Simulation summary

isolated neutral Sn–W atom pair, lowest-lying state found, unrestricted orbitals by scalar-relativistic r2SCAN → net number of unpaired spins (0.4 Å apart) 4, net number of unpaired spins (0.45 Å apart) 2, net number of unpaired spins (0.6 Å apart) 0.00, net number of unpaired spins (0.7 Å apart) 0.00, net number of unpaired spins (0.8 Å apart) 0.00, net number of unpaired spins (0.9 Å apart) 0.00
isolated neutral C–Hf atom pair, lowest-lying state found, unrestricted orbitals by scalar-relativistic CCSD(T) (remark: unlike r2SCAN's) → net number of unpaired spins (0.25 Å apart) 2, net number of unpaired spins (0.35 Å apart) 2, net number of unpaired spins (0.6 Å apart) 2, net number of unpaired spins (0.9 Å apart) 0.00, net number of unpaired spins (1.2 Å apart) 2
isolated neutral N–Y atom pair, lowest-lying state found, unrestricted orbitals by scalar-relativistic CCSD(T) (remark: unlike r2SCAN's) → net number of unpaired spins (0.7 Å apart) 0.00, net number of unpaired spins (0.8 Å apart) 0.00
an isolated pair of neutral Co and I atoms, lowest electronic state found, spin-unrestricted by scalar-relativistic MP2 (remark: unlike r2SCAN's) → net number of unpaired spins (1.2 Å apart) 0.00